{"formula": "zincblende GaAs", "sg": "F4̄3m, no. 216", "case": "tin dopant on an arsenic site, charge 0, spin 1/2, about C1 symmetry, nucleus: As with 4 Ga at 2.45 to 2.47 Å, 4.05 Å from the atom with the most spin", "xc": "PBEsol on HSE06 geometries", "remark": "probably depends on the cell's size; sensitive to the k-mesh; the isotropic part lacks core polarization; in a test radical the isotropic part was over 25% off the all-electron value", "isotropic ⁷⁵As hyperfine coupling a [MHz]": 11.7, "axial ⁷⁵As hyperfine coupling b (A∥ = a + 2b) [MHz]": 16.7}